DFT results

| formula | space group | method | remark | energy of formation [eV/atom] | experiment |
|---|---|---|---|---|---|
| strontium lead sulfide SrPb3S4 | R-3m | LAK | - | -1.20 | - |
| V3Ru intermetallic | Immm | RPA@r²SCAN | - | -0.30 | - |
| zinc sulfide | P42/mnm | r²SCAN+D3(BJ)-ATM | - | -0.98 | ZnS (phase not stated): formation enthalpy = -206 kJ/mol, or -1.07 eV/atom (298 K) |
| niobium vanadium silicide Nb2VSi2 | P4/mbm | vdW-DF-cx | doubtful: it includes the strain energy of another functional's geometry | -0.62 | - |
| zirconium titanium nitride ZrTiN2 | P4/mmm | OFR2 | - | -1.90 | - |
| HfAgZnIn intermetallic | P4mm | LDA | - | -0.18 | - |
| BaCd2AgZn | I4mm | SevenNet-l3i5 (machine-learned potential) | - | -0.26 | - |
| BiSbSe3 | Pmn21 | BEEF-vdW | - | -0.32 | - |
| zirconium titanium tin sulfide ZrTiSnS6 | P3m1 | rVV10 | - | -1.19 | - |
| YRh2Ga3 intermetallic | P6/mmm | r2SCAN | - | -0.80 | - |
| zirconium iron germanide Zr8Fe3Ge | P422 | r²SCAN+rVV10 | - | -0.19 | - |
| ScZrNi4Al2 intermetallic | P-6m2 | r²SCAN+rVV10 | - | -0.61 | - |
| Hf3PtSe8 | P-3m1 | BEEF-vdW | - | -1.08 | - |
| Hf2SnS3Te3 | P3m1 | vdW-DF-cx | doubtful: it includes the strain energy of another functional's geometry | -0.90 | - |
| Ag2In2TeSe3 | C2 | r²SCAN+D3(BJ) | - | -0.46 | - |
| LiZrPdGa | F-43m | PBEsol | - | -0.67 | - |
| cobalt bismuth sulfide CoBiS | Pmn21 | PET-OMat-S (machine-learned potential) | - | -0.18 | - |
| scandium niobium selenide Sc4Nb3Se | Cmmm | r2SCAN | - | 0.16 | - |
| thallium zinc fluoride Tl2ZnF4 | I4/mmm | LDA | doubtful: it includes the strain energy of another functional's geometry | -2.09 | - |
| Ti3Cu2 | I4/mmm | PBEsol | - | -0.09 | - |
| KGa2F7 | Cmmm | PBEsol | - | -2.63 | - |
| Sr3SeTe2 | P-3m1 | PET-MAD-S 1.6 (machine-learned potential) | - | -2.17 | - |
| RbNa2TeH | P4/mmm | HSE06 | - | -0.63 | - |
| ZrTi3Zn2N2 | Pm | PET-OMat-S (machine-learned potential) | - | -1.03 | - |
| magnesium sesquicarbide | C2/m | LDA | doubtful: it includes the strain energy of another functional's geometry | 0.19 | Mg2C3 (Pnnm): formation enthalpy = 79.5 kJ/mol (298 K) |
| Pb3SnSe4 | Cmmm | PBEsol | - | -0.51 | - |
| Ti2RhPtGa2 intermetallic | P-6m2 | r²SCAN+SOC | - | -0.83 | - |
| hafnium copper phosphide HfCuP | P-6m2 | MS-B86bl | - | -0.74 | - |
| P2Te3 | C2/m | HSE06+D3(BJ) | - | 0.13 | - |
| Mg3Hg3Zn2O8 | P4mm | HSE06 | - | -1.30 | - |
| NbS2Cl2 | C2/m | r²SCAN+rVV10 | doubtful: it includes the strain energy of another functional's geometry | -1.32 | - |
| vanadium hafnium tantalum oxide VHfTaO6 | P42nm | r2SCAN | - | -3.20 | - |